Calculated properties

r²SCAN+rVV10 run on a single Cr adatom on bare tetragonal W2N(001), of the β-Mo2N type (remark: this method missed its lab check on barriers; the adatom is metastable, as it's lower once it enters or rearranges the surface; it may sink or react before it hops; the slab's magnetism may be an artefact; the surface is metastable, as it has a lower form) finished: surface migration energy by the hopping mechanism, easiest direction = 0.582 eV
ωB97M-V//ωB97X-D3(BJ) run on exchange reaction NbBr5(g) + SiH2I2(g) → NbBr4I(g) + SiH2BrI(g) finished: Eckart κ(T) for the highest transition state at T = 100 °C = 1, Eckart κ(T) for the highest transition state at T = 200 °C = 1, Eckart κ(T) for the highest transition state at T = 300 °C = 1, Eckart κ(T) for the highest transition state at T = 400 °C = 1
r2SCAN meta-GGA run on ZrN in Fm-3m, in shear on (111) along [-1-12], other stresses relaxed (remark: not checked against measurements; in r2SCAN an instability sets in before the peak) finished: critical engineering shear strain at the stress peak = 22.8 %
r2SCAN meta-GGA run on C diffusion along the coincidence interface of Mo(001) with TiN(001), matched at 8:9 surface cells, rotated by 45°, TiN strained by -0.7% and -0.7% (remark: this method missed its lab check; an idealized interface) finished: Q along [010] (formation + migration) = 2.27 eV, Q along [-100] (formation + migration) = 2.27 eV, change in diffusion activation energy from bulk to boundary (direction of lowest activation energy) = 0.95 eV, segregation-corrected activation energy difference, Qgb + E_seg − Q_bulk (easiest direction) = -1.30 eV
r²SCAN on HSE06 geometries run on cubic yttria, Al_Y–V_O, charge +1, spin 1/2, on the Y site with 6 O at a mean 2.28 Å, about C1 symmetry, nucleus: Y with 5 O at 2.21 to 2.37 Å, with the most spin (remark: hardly checked against measurements for such a metal; the orbital term is left out, and may be large; the isotropic part lacks core polarization) finished: ⁸⁹Y isotropic hyperfine coupling constant = -88.9 MHz, axial component b of the ⁸⁹Y hyperfine tensor (where A∥ = a + 2b) = -6.65 MHz
r²SCAN on HSE06 geometries run on 4H-silicon carbide, B_C–P_Si, 4H polytype, charge +1, spin 1/2, on the quasi-cubic site of C and the quasi-cubic site of Si, about C1 symmetry, nucleus: C with 4 Si at 1.87 to 1.89 Å, 3.14 Å from the atom with the most spin finished: Voronoi spin population of the atom = 0.026 electrons
RPBE on r²SCAN geometries run on Ti2CN in I4_1/amd, Ti-vacancy-assisted migration of Ti-site Ge, an ordered alloy (remark: the same calculation in r2SCAN missed its lab check) finished: extrinsic diffusion activation energy (fixed vacancy concentration) = 3.36 eV
ωB97X-D3(BJ) run on reactant complex of the gas-phase oxidative addition Rh(acac) + Cl2 → Rh(acac)Cl2, triplet; acac: acetylacetonate (remark: a ground state's spin is unsure) finished: relative entropy at 298 K and 1 bar (vs. separated reactants) = -136.4 J/(mol K)
r2SCAN meta-GGA run on non-crystalline Ga-Zn oxide of metal composition Ga:Zn = 2:1, O atom (neighbours Ga at 1.86 Å (which has 4 O), Zn at 1.98 Å (4 O), Zn at 2.00 Å (5 O)), defect-free, quenched sample 3 (remark: not checked against measurements; a learned potential made the glass) finished: O 1s binding energy shift in the initial-state approximation, relative to the O mean in the pristine film = -0.57 eV
transition-state theory on r²SCAN+rVV10 run on GeSe2 glass, reaction Ge-Se + NH3 → Ge-NH2 + H-Se of one molecule with one Ge-Se bond, at one 2.37 Å bond picked for a low transition state, with the attacked Ge bonded to 4 Se, and the leaving Se to 2 Ge at an angle of 101° to the bond (remark: not checked against measurements; a learned potential made the glass; a higher saddle may lie on the way; no tunnelling or back reaction) finished: decadic logarithm of the kinetic prefactor in s⁻¹ with the zero-point vibrational term at 25 °C = 15.5, log₁₀ k (k in s⁻¹, from the reactant complex, 400 °C) = 8.7, log10 per-bond rate (s⁻¹, equilibrated with 1 bar of gas, 400 °C) = 3.3, decadic logarithm of the kinetic prefactor in s⁻¹ with the zero-point vibrational term at 400 °C = 14.3, log₁₀ k (k in s⁻¹, from the reactant complex, 900 °C) = 10.8, log10 per-bond rate (s⁻¹, equilibrated with 1 bar of gas, 900 °C) = 4.5
HSE06-D3(BJ)//r²SCAN+rVV10 run on amorphous Si3N4 with NH2 and NH surface densities of 4.3 and 4.3 nm⁻², etch step (*N)Si(OH)3 + H2O(g) → *NH + Si(OH)4(g) (H2O breaking the last Si-N back bond; once the site has reacted with 2 H2O), at the Si that starts bonded to O at 1.62, O at 1.64, O at 1.64 and N at 1.75 Å, whose 1.75 Å bond breaks, 1.16 nm² cell (remark: not checked against measurements; one patch of a glass that a learned potential made; one site of one small amorphous model; the surface is metastable, as it has a lower form) finished: adsorption energy of the pre-reaction complex (negative if exothermic) = -0.58 eV
transition-state theory on PBEsol run on single Sn adatom at a type-A step edge (square microfacet) of Pt(111) (remark: the same calculation in r2SCAN+rVV10 missed its lab check on barriers) finished: edge-diffusion jump rate per path along the base of the step at 25 °C = 17000 s⁻¹, edge-diffusion jump rate per path along the base of the step at 100 °C = 770000 s⁻¹, edge-diffusion jump rate per path along the base of the step at 250 °C = 5.9e+07 s⁻¹, edge-diffusion jump rate per path along the base of the step at 400 °C = 6.5e+08 s⁻¹
PBEsol ΔSCF on r²SCAN+rVV10 geometries run on hydroxylated anatase TiO2(001) surface (4.7 terminal OH/nm²), C atom (in C12H21O2Ti; bonded to 3 H and C; one of 5 alike) of the adsorbed product of the step O-H* + Ti(C5Me5)(OMe)3 → O-Ti(C5Me5)(OMe)2* + MeOH, coverage 0.78 per nm² (remark: not checked against measurements; the real surface's full reconstruction is left out; the product may have lower forms) finished: core-level C 1s binding-energy shift (relative to C bonded to 3 H and C in gaseous Ti(C5Me5)(OMe)3) = 0.14 eV
PBEsol on HSE06 geometries run on w-aluminum nitride, Ni_Al, charge 0, spin 3/2, about C3v symmetry finished: total spin population on the Al atoms = 0.13 electrons, total spin population on the N atoms = 1.16 electrons, total spin population on the Ni atoms = 1.71 electrons
ωB97M-V/SMD//B3LYP-D4 run on first intermediate in the cleavage of the Si–O bond of the SiO2 cluster model Si(OH)2F-OSiH3 by HF2⁻ in water, 2 further explicit waters, etchant at 1 mol/L, associative path; at this point: adduct finished: Wiberg bond index of the Si–O bond to the leaving group = 0.68, intrinsic atomic orbital partial charge on the central silicon atom = 1.95 e, charge of the departing O atom in the intrinsic atomic orbital basis = -1.02 e
r2SCAN meta-GGA run on amorphous mixed oxide of indium, gallium and zinc in the atomic proportions 4:1:1, In atom (bonded to 5 O; 3.14 Å from the defect) at an O vacancy (charge +2; the missing O was bonded to 3 In; nearest metals In at 2.3 Å, In at 2.5 Å, In at 2.8 Å, In at 3.0 Å and In at 3.1 Å) (remark: such values missed their lab check, which had only other elements; a learned potential made the glass) finished: ¹¹⁵In quadrupole coupling C_Q (eQV_zz/h) = 295 MHz, EFG asymmetry parameter η = 0.81
HSE06 on r²SCAN geometries run on amorphous Ga-Zn oxide (Ga:Zn = 1:2), O atom (bonded to 3 Ga; 3.73 Å from the defect) at interstitial H (charge +1; as a hydroxyl; nearest metals Ga at 2.5 Å, Zn at 2.5 Å, Zn at 2.8 Å, Ga at 3.0 Å and Zn at 3.3 Å) (remark: such values missed their lab check; a learned potential made the glass; includes a lasting rearrangement of the glass) finished: electric quadrupole coupling constant C_Q of the O-17 nucleus = 6.33 MHz
r2SCAN meta-GGA run on non-crystalline Ga-Zn oxide of metal composition Ga:Zn = 1:5, H atom (neighbours Zn at 1.69 Å (which has 3 O), Ga at 1.78 Å (4 O), Zn at 2.24 Å (4 O); nearest O at 2.51 and 2.60 Å) at interstitial H (charge -1; as H on metal; nearest metals Zn at 1.7 Å, Ga at 1.8 Å, Zn at 2.2 Å, Zn at 3.0 Å and Zn at 3.1 Å) (remark: such values missed their lab check, which had only other elements; a learned potential made the glass; usually not the lowest form at this charge) finished: ²H quadrupole coupling C_Q (eQV_zz/h) = 0.058 MHz, EFG asymmetry parameter η = 0.39
r2SCAN meta-GGA run on amorphous In-Ga-Zn oxide (In:Ga:Zn = 2:1:3), Zn atom (bonded to 5 O; 2.81 Å from the defect) at interstitial H (charge +1; as a hydroxyl; nearest metals In at 2.7 Å, In at 2.8 Å, Zn at 2.8 Å, Zn at 2.8 Å and Ga at 3.1 Å) (remark: such values missed their lab check; a learned potential made the glass; includes a lasting rearrangement of the glass) finished: ⁶⁷Zn NQCC (C_Q) = -23.9 MHz, EFG asymmetry parameter η = 0.50
r2SCAN meta-GGA run on Ni at the Σ13 (31-40)[0001] symmetric tilt grain boundary in hcp Ru, substituting for Ru 3.2 Å from the boundary plane, one solute atom per 0.83 nm² (remark: this method missed its lab check) finished: solute segregation energy, referenced to a substitutional site in bulk Ru (negative values favour segregation) = -0.19 eV
r2SCAN meta-GGA run on Ga2O3 in the amorphous phase, Ga atom (bonded to 5 O; to 4 O without the defect; 3.89 Å from the defect) at an O vacancy (charge +2; the missing O was bonded to 3 Ga; nearest metals Ga at 2.4 Å, Ga at 2.7 Å, Ga at 2.8 Å, Ga at 3.0 Å and Ga at 3.0 Å) (remark: such values missed their lab check; a learned potential made the glass) finished: ⁷¹Ga quadrupole coupling constant (C_Q) = 14.5 MHz, EFG asymmetry parameter η = 0.58
DD-PBE0 on HSE06 geometries run on zircon-type hafnium orthosilicate, vanadium substituting for Hf, charge -1, spin 1, about Cs symmetry, nucleus: O with 1 Si at 1.62 Å, 1 Hf at 2.10 Å and 1 V at 2.28 Å, 2.28 Å from the atom with the most spin finished: a_iso(¹⁷O) = 1.50 MHz, A_dip(¹⁷O) (A∥ = A_iso + 2A_dip) = 0.55 MHz, Voronoi spin population of the atom = -0.005 electrons
rev-vdW-DF2 run on substitutional W on one Al site 2.9 Å below the Al-terminated NiAl(100) surface finished: height h of W above the top atoms of the bare surface = -2.81 Å, distance of W from the ideal lattice position = 0.05 Å, shortest W–Ni distance = 2.52 Å, shortest W–Al distance = 2.88 Å, W Bader charge = 0.28 e, largest atomic displacement in the host lattice = 0.10 Å
r²SCAN+rVV10//rev-vdW-DF2 run on the reaction Si2Cl6* → SiCl2SiCl3* + Cl* on Ni/Si-terminated NiSi(111) precovered with 1.9 (Cp) per nm², 1.54 nm² cell (remark: the same calculation in rev-vdW-DF2 missed its lab check on clean surfaces' barriers) finished: intrinsic activation energy of the surface step, from the adsorbed reactant = 0.57 eV, transition-state energy referenced to the vapor-phase reactant = -0.13 eV
CCSD(T)//ωB97X-D3(BJ) run on the gas-phase dissociative ionization e⁻ + GaCl3(OMe2) → GaCl3 + Me2O⁺ + 2 e⁻ (remark: not checked against measurements) finished: thermochemical threshold at 0 K = 11.04 eV
r2SCAN meta-GGA run on Si3Ge (P-4m2) with In on 0.521% of the Si sites (1.9×10²⁰ cm⁻³), ordered alloy, periodic array of neutral dopants, site beside 2 Si and 2 Ge, at the undoped r2SCAN lattice, a competing form, moved to the site beside 4 Si, site symmetry -42m (remark: not checked against measurements) finished: ΔE vs. the preferred mm2-site-symmetry configuration = 0.18 eV, mean NN distance dNN of In = 2.522 Å, distance of In from the ideal lattice position = 0.00 Å
HSE06 ΔSCF on r²SCAN geometries run on non-crystalline In-Zn oxide of metal composition In:Zn = 2:1, defect-free, quenched sample 4 (remark: such values missed their lab check; a learned potential made the glass) finished: Δ[EB(O 1s) − EB(In 3d)] (mean binding energies, relative to crystalline In2O3) = -0.18 eV, Δ[EB(O 1s) − EB(Zn 2p)] (mean binding energies, relative to crystalline ZnO) = -0.49 eV
r2SCAN meta-GGA run on fluorite CoSi2 Σ3 (112)[1-10] symmetric tilt grain boundary with Ti replacing Si, 2.89 solute atoms per nm² finished: shortest Ti–Co interatomic distance = 2.37 Å, shortest Ti–Si interatomic distance = 2.53 Å, titanium solute charge by Bader partitioning = 1.41 e, expansion normal to the boundary relative to the clean boundary = 0.07 Å
r²SCAN ΔSCF on r²SCAN+rVV10 geometries run on OH-terminated amorphous HfO2 (6.7 OH nm⁻²), surface O atom (bonded to 2 H and Hf; donating 2 H bonds to O; 1.5 Å below the adsorbate-free surface's top heavy atom) beside adsorbed atomic S, coverage 0.84 per nm² (remark: its lab check passed, but had no case like this; one small patch, and a learned potential made the glass; a bond of the surface opens) finished: binding energy Eb of the oxygen 1s level with respect to the vacuum level of the surface without adsorbates (calibrated to one measured line) = 538.05 eV, O 1s binding energy shift relative to the substrate peak = 3.70 eV, O 1s core-level shift excluding final-state screening, relative to the same line of the substrate = 2.06 eV, final-state relaxation term in BE(O 1s) − BE(substrate O 1s) = 1.64 eV
r²SCAN+rVV10 run on Al0.75Sc0.25N (wurtzite), Mg content 8.33% and Zr content 8.33% of cation sites, stress-free, one quasi-random Al28Sc12Zr4Mg4N48 cell, uniform polarization reversal through the layered hexagonal structure finished: mean anion displacement relative to the cations = 1.010 Å, effective anion charge averaged over the switching path = -3.03 e
PBEsol on HSE06 geometries run on orthorhombic Hf0.5Zr0.5O2(100) on amorphous SiO2, O vacancy with added F (charge -1; 0.7 Å into the orthorhombic Hf0.5Zr0.5O2 from the interface; nearest its centre are F at 0.0 Å, Hf at 2.1 Å and Zr at 2.2 Å) in a stack (remark: atoms' shifts narrowly missed their lab check; one small model of the interface; the alloy is an ordered stand-in) finished: defect-induced O 1s BE shift in the initial-state approximation (one atom, 2.8 Å from the defect center) = 0.13 eV, defect-induced O 1s BE shift in the initial-state approximation (one atom, 2.9 Å from the defect center) = -0.19 eV, defect-induced Si 2p BE shift in the initial-state approximation (one atom, 2.9 Å from the defect center) = -0.17 eV, average initial-state O 1s BE shift due to the defect for the 2 atoms in the lower-valued of 2 groups 3.0 Å from its center = -0.23 eV, defect-induced initial-state O 1s binding-energy shift for one atom 3.0 Å from the defect center (higher-valued of 2 site types at that distance) = -0.16 eV, defect-induced Si 2p BE shift in the initial-state approximation (one atom, 3.0 Å from the defect center) = -0.17 eV
RPBE//r²SCAN+rVV10 run on SiO2(101) (α-cristobalite, 4.9 single silanols/nm²), reaction Sn-O-H* + LaCp3 → Sn-O-La(C5H5)2* + CpH (next cycle's ligand exchange; following O-H* + SnCl4 → O-SnCl3* + HCl and then O-SnCl3* + H2O → O-SnCl2(OH)* + HCl and then O-SnCl2(OH)* + H2O → O-SnCl(OH)2* + HCl and then O-SnCl(OH)2* + H2O → O-Sn(OH)3* + HCl; the grafted Sn is bonded to one O and one OH of the surface), 1.63 nm² cell (remark: r2SCAN+rVV10 missed its lab check on barriers; the starting surface has a lower form) finished: Ea (from the adsorbed state) = 0.63 eV, TS energy relative to isolated reactants = 0.82 eV, activation barrier for the reverse reaction, starting from the adsorbed products = 0.64 eV